Simulation summary

Task: estimate the r2SCAN meta-GGA result for YPd5Al7 (Imm2).
Answer: interband contribution to ε_2 at 3 eV 13 and interband contribution to ε_2 at 5 eV 7.7

Q: What does r2SCAN meta-GGA give for tetragonal FeAu4 (I4/mmm)?
A: The ρλ figure of merit along the worst transport axis is 13.6 ×10⁻¹⁶ Ω m² and the transport spin polarization P_t is 48 %.

Task: estimate the r2SCAN meta-GGA result for Ti8MoBi2 (C2/m).
Answer: formation energy per atom -0.08 eV/atom

Q: What does r2SCAN+U give for triclinic FeSnF6 (P-1)?
A: The per-atom electron population of the occupied F(2p) states is 5.6 and the mean energy of the filled fluorine 2p states measured from the valence band edge is -5.31 eV.

Q: What does r2SCAN meta-GGA give for orthorhombic MgRhZn (Amm2)?
A: The unscreened intraband plasma energy is 4.88 eV, the lowest bare plasma energy over all polarisations is 3.95 eV, the energy of the lowest plasmon mode is 14.64 eV, the plasmonic FOM (−Re ε/Im ε) at 633 nm is 0.28, the α_s (opaque sample) is 41 % and the visible transmittance T_vis at a film thickness of 10 nm is 29 %.

Task: estimate the r2SCAN meta-GGA result for monoclinic Cr2TiSe4 (Cm).
Answer: theoretical band gap E_g of the nonmetallic spin channel 1.30 eV

Q: What does r2SCAN meta-GGA give for monoclinic Sc2Pd3Ga2 (C2/m)?
A: The principal component of the electric field gradient at the scandium site is 2.05 ×10²¹ V/m², the Sc-site field-gradient asymmetry parameter is 0.95, the absolute value of the nuclear quadrupole coupling constant of scandium is 10.9 MHz, the frequency of the uppermost Sc NQR line is 2.11 MHz, the principal component of the electric field gradient at the gallium site is -5.03 ×10²¹ V/m² and the Ga-site field-gradient asymmetry parameter is 0.53.

Q: What does r2SCAN meta-GGA give for monoclinic Li3Pm2YS6 (C2/m) (remark: 4f levels left out)?
A: The formation energy relative to the convex hull is 4 meV per atom and the mass density is 3.83 g cm⁻³.

Q: What does r2SCAN+U give for orthorhombic Fe2OF3 (Amm2)?
A: The average volume per atom is 11.6 A^3/atom.

Task: estimate the HSE06 hybrid DFT result for rhombohedral Na6AmO6 (R-3).
Answer: theoretical VBM–CBM gap 2.38 eV

Q: What does r2SCAN meta-GGA give for monoclinic Na2RuO3 (C2/c)?
A: The per-atom electron population of the occupied Ru(4d) states is 6.0, the mean energy of the filled ruthenium 4d states measured from the valence band edge is -3.56 eV, the per-atom electron population of the occupied O(2p) states is 5.0 and the mean energy of the filled oxygen 2p states measured from the valence band edge is -4.10 eV.

Task: estimate the r2SCAN+U result for K2CuCl2F2 (Cmce).
Answer: μ_Cu 0.71 μB, μ_Cl 0.06 μB and μ_F 0.06 μB

Task: estimate the r2SCAN+U+rVV10 result for TlPbMn2Cl8 (P-3).
Answer: formation energy per atom -1.26 eV/atom

Q: What does r2SCAN+U give for monoclinic CuMgP4O12 (C2/c)?
A: The magnetisation μ_0M is 0.056 T.

Q: What does r2SCAN+rVV10 give for monoclinic Tl3ScSb2Se6 (C2/m)?
A: The m_h at 6° to [001] is 0.50 m₀, the m* of holes at 6° from the normal to (100) is 0.97 m₀ and the effective mass of holes in the b direction is 1.0 m₀.

Task: estimate the r2SCAN+rVV10 result for CuTe2I (P21/c).
Answer: mean Bader charge on copper atoms 0.29 e, mean Bader charge on tellurium atoms 0.07 e and mean Bader charge on iodine atoms -0.43 e

Task: estimate the r2SCAN meta-GGA result for triclinic Ca2Zn(PO4)2·2H2O (P-1).
Answer: E(VB) − E(VB−1) 0.27 eV

Task: estimate the r2SCAN+rVV10 shifted to the HSE06 gap result for monoclinic MnSb4SeS6 (C2/m).
Answer: refractive index along the b axis at 589 nm 4.16, index of refraction at 589 nm for light polarized 10° from the c-axis 3.77 and real part of the refractive index at 589 nm with the electric field 26° off the a axis 4.53

Task: estimate the r2SCAN meta-GGA result for tetragonal CaIr2Ga2 (P4/nmm).
Answer: L* (CIELAB colour) 81, color coordinate a* -1, b* coordinate in CIELAB colour space 1 and metric chroma C*_ab 2

Q: What does r2SCAN+U give for triclinic AgFeV2O7 (P-1)?
A: The separation of the two highest valence bands in the VBM spin channel is 0.01 eV.

Task: estimate the r2SCAN meta-GGA result for NaLaBe2H8 (P-3).
Answer: bandgap (r2SCAN, SOC not included) 3.90 eV

Q: What does r2SCAN+rVV10 give for triclinic C20H20MnN6O10 (P-1)?
A: The mean Bader charge on manganese atoms is 1.58 e, the mean Bader charge on carbon atoms is 0.38 e, the mean Bader charge on oxygen atoms is -0.97 e, the mean Bader charge on nitrogen atoms is -0.78 e and the mean Bader charge on hydrogen atoms is 0.26 e.

Q: What does r2SCAN meta-GGA give for monoclinic NaGd(NH2)4 (C2/c)?
A: The formation energy relative to the convex hull is 0.0 meV per atom, the E_coh is 3.65 eV/atom and the mass density is 2.94 g cm⁻³.

Task: estimate the HSE06 hybrid DFT result for C13H9CuN3O3S2 (P-1).
Answer: theoretical E_g^dir 2.68 eV

Task: estimate the r2SCAN meta-GGA result for monoclinic SrAcTcN4 (P2_1/m).
Answer: per-atom electron population of the occupied N(2p) states 4.0 and mean energy of the filled nitrogen 2p states measured from the valence band edge -1.80 eV

Task: estimate the r2SCAN+rVV10 shifted to the HSE06 gap result for hexagonal Na3Ba3AsP2 (P-62m).
Answer: long-wavelength index of refraction 2.73, high-frequency dielectric constant 7.45, refractive index at a wavelength of 589 nm 3.28, zero-frequency electronic birefringence Δn(0) 0.005, birefringence value (Δn) at λ = 589 nm 0.156 and threshold energy for direct absorption of 1 per micrometer 1.68 eV

Task: estimate the r2SCAN meta-GGA result for SrAg2 (Imma).
Answer: shortest Ag–Ag bond length 2.80 Å and distance between the nearest strontium and silver atoms 3.32 Å

Q: What does r2SCAN meta-GGA give for D023-ZrGa3?
A: The interband ε_2 averaged over 800–2500 nm is 24.

Q: What does r2SCAN meta-GGA give for rhombohedral LaCo2Ni (R3m)?
A: The average volume per atom is 17.6 A^3/atom.

Task: estimate the r2SCAN shifted to the HSE06 gap result for tetragonal ordered LiTiPtGa0.5Al0.5 (P-4m2).
Answer: n(E ⊥ c) at 589 nm 6.41 and index of refraction along c at a wavelength of 589 nm 6.45

Task: estimate the r2SCAN+U result for RbMo(SO4)2 (P-3).
Answer: Curie temp. 4.7 K, T_MF 9.8 K, Curie-Weiss temperature θ_CW 9.8 K and width of the magnon spectrum 2.5 meV

Q: What does r2SCAN meta-GGA give for trigonal Ba3ScNb2O9 (P-3m1)?
A: The modulus of rigidity is 98.2 GPa, the Young's modulus is 246 GPa, the Poisson's ratio is 0.25, the mass density is 6.25 g cm⁻³, the bulk modulus B is 166 GPa and the universal anisotropy index A^U is 0.02.